| Formula | Case | Method | Remark | Result |
|---|---|---|---|---|
| single gas-phase pair of neutral Nb and Mo atoms | lowest electronic state found, head-on collision, by centre-of-mass energy | scalar-relativistic CCSD(T) | not checked against measurements | minimum interatomic separation R_min in a collision at 30 eV 1.320 Å; minimum interatomic separation R_min in a collision at 100 eV 1.111 Å; minimum interatomic separation R_min in a collision at 300 eV 0.903 Å; minimum interatomic separation R_min in a collision at 1000 eV 0.666 Å; minimum interatomic separation R_min in a collision at 3000 eV 0.4729 Å |
| Langmuir–Hinshelwood step cyclo[C(CHCH)CHCHCHCH](a) + O(a) → cyclo[C(CHC)CHCHCHCH](a) + OH(a) over Ru(0001) | - | RPBE//rev-vdW-DF2 | - | reaction barrier referenced to the separately adsorbed reactants 1.47 eV |
| gaseous Pt(CO)2 | name: dicarbonylplatinum | ωB97M-V without VV10//ωB97X-D3(BJ) | not checked against measurements | mean static electronic polarisability 10.4 Å3 |
| second transition state in the aqueous cleavage of the Si-O bond of Si(OH)2F-OSi(OH)3 (a cluster model of SiO2) by water (helped by F⁻) | 3 further explicit waters, etchant at 1 mol/L, associative path; at this point: H transfer | ωB97M-V/SMD//B3LYP-D4 | - | WBI of the Si–O bond to the leaving group 0.67; partial charge on the central Si from IAO population analysis 1.92 e; IAO partial charge of the leaving oxygen atom -1.03 e |
| single gas-phase pair of neutral W and Pb atoms | lowest electronic state found, the interaction energy over the bare nuclei's repulsion | scalar-relativistic r2SCAN | not checked against measurements | screening function of the repulsive pair potential at 0.45 Å 0.0411; screening function of the repulsive pair potential at 0.5 Å 0.0317; screening function of the repulsive pair potential at 0.6 Å 0.0196; screening function of the repulsive pair potential at 0.7 Å 0.0128; screening function of the repulsive pair potential at 0.8 Å 0.00849; screening function of the repulsive pair potential at 0.9 Å 0.00577 |
| breakdown of CH₂OH already adsorbed on rhodium (111) into CH₂* and OH* | - | non-spin-polarized r2SCAN+rVV10//rev-vdW-DF2 in VASP | the same calculation in rev-vdW-DF2 missed its lab check; these minima needn't be the lowest | forward barrier height from the neighboring reactant-side minimum to the saddle point 0.934 eV; ETS − E(local minimum just after the TS) 1.265 eV |
| reaction of adsorbed TiI₄ with adsorbed AlCl₃ to give adsorbed AlCl₃I and adsorbed TiI₃ on Al-terminated γ-TiAl(110) | - | harmonic transition-state theory on r2SCAN+rVV10//rev-vdW-DF2 | the same calculation in rev-vdW-DF2 missed its lab check on barriers; the energy of spin polarization is rev-vdW-DF2's; DFT didn't follow the whole path; the slab's lower magnetic state isn't used | log10 kb (s⁻¹ per site, unit coverages) at 300 °C 3.4 |
| the gas-phase ion-pair formation e⁻ + AlCl(NEtMe) → Al(NEtMe)⁺ + Cl⁻ + e⁻ | - | B2GP-PLYP-D3(BJ)//ωB97X-D3(BJ) | not checked against measurements | 0 K thermochemical threshold energy 7.52 eV |
| N₂O* on Ir(111) | - | r2SCAN+rVV10//rev-vdW-DF2 | the same calculation in rev-vdW-DF2 missed its lab check | adsorption energy (negative values indicate binding) -0.74 eV; formation energy (gas-phase references: NH₃, H₂O, H₂) 4.14 eV |
| amorphous InGaZnO₄ generated with a cooling rate of 270 K/ps | O atom (neighbours Zn at 1.93 Å (which has 4 O), Zn at 2.05 Å (4 O), In at 2.18 Å (6 O), In at 2.39 Å (6 O); 2.59 Å from the defect) at an O vacancy (charge 0; the missing O was bonded to 1 In, 1 Ga and 2 Zn; nearest metals Ga at 1.5 Å, Zn at 1.8 Å, In at 2.3 Å, Zn at 2.6 Å and Ga at 3.4 Å) | r2SCAN with a full core hole | such values missed their lab check; a learned potential made the glass; the structure isn't a minimum in HSE06; includes a lasting rearrangement of the glass | ΔE_onset (O K-edge XAS, relative to the same atom without the defect) -0.28 eV; O K-edge absorption centroid shift relative to the same atom without the defect -0.29 eV |
| interstitial H in amorphous In-Ga-Zn oxide (In:Ga:Zn = 1:4:1) | 174-atom sample no. 8 | HSE06 (relaxed in HSE06) | a learned potential made the glass; the activation energy is too high, to judge by measurements | activation energy for long-range migration out of the deepest trap site, charge +1 1.60 eV |
| SiCl2CH3 adsorbed on Si-terminated ZrSi2(021) (axes c < a < b) | - | rev-vdW-DF2 | - | net atoms-in-molecules (AIM) charge of the adsorbate -0.32 e; adsorption-induced work function shift Δφ for a surface area of 0.92 nm² per adsorbate -0.31 eV; highest harmonic vibrational frequency of the adsorbate 3023 cm-1 |
| Nb₂O₅ in the amorphous state | one Ne atom, at one cell's bottleneck, in a ring of 6 Nb and 6 O atoms, centred 2.04 Å from the nearest atom of the undisturbed glass, closest contact Ne to O 2.56 Å | r2SCAN+rVV10 | a learned potential made the glass; bonds of the glass change | hop distance over the barrier 6.7 Å; maximum displacement of any glass atom between the initial and final states of the hop 0.1 Å; energy barrier for that single jump from its higher-energy side at coarser settings 0.30 eV; single-hop migration barrier from the deeper site (coarser settings) 0.33 eV |
| bare Cu(111) slab | C atom (in C2H6Si; bonded to 3 H and Si; one of 2 alike) of the adsorbed product of the step SiMe3* → SiMe2* + Me* (earlier: SiMe3(NMe2) dissociates at its bond to NMe2), coverage 1.14 per nm² | r2SCAN on r2SCAN+rVV10 geometries | the product may have lower forms | Bader atomic charge q(C) in the electronic ground state -0.72 e; Bader charge on core-ionised C, counting the hole's positive charge -1.35 e; adsorbate's uptake of Bader electrons in response to core ionisation (overstates the charge transfer) 0.81 |
| Pt adatom on a free-standing 1H-MoS₂ monolayer with a single top-side S vacancy, biaxially stretched by 2% | - | RPBE on r2SCAN+rVV10 geometries | not checked against measurements | through-sheet diffusion barrier from above, starting at the landing site 4.66 eV; penetration barrier from below, relative to the landing site 2.16 eV |
| Sr-doped polar orthorhombic HfO₂ (Pca2₁) with Sr on 3.12% of cation sites and charge-compensating vacancies on 1.56% of O sites | (111) film at +1% biaxial strain, one quasi-random Hf31SrO63 cell, lowest unconstrained path found for polarization reversal in 32 formula units | r2SCAN+rVV10 | - | volume per cation site (TS) 33.44 Å3; calculated electronic band gap (at the transition state) 4.86 eV |